{"formula": "ZrCuSi2", "sg": "P4/nmm", "case": "(100) surface, 7.4 Å film", "xc": "rev-vdW-DF2", "vacuum work function [eV]": 4.5}
{"formula": "(010) orthorhombic MgNi5P2 surface", "sg": "Immm", "case": "6.4 Å film", "xc": "PBEsol", "vacuum work function [eV]": 4.3}
{"formula": "(110) orthorhombic V3Mo surface", "sg": "Cmcm", "case": "4.9 Å film", "xc": "PBEsol", "vacuum work function [eV]": 4.1}
{"formula": "(11-20) rhombohedral Zr2AlN surface", "sg": "R-3m", "case": "6.4 Å film", "xc": "optB88-vdW", "vacuum work function [eV]": 2.7}